Simulation summary

| compound | system | theory | emission FWHM at 300 K for electron capture in charge state +1 [eV] |
|---|---|---|---|
| cubic BN | Ir atom occupying a B lattice site (Ir_{B}) | DFT-HSE06 | 0.59 |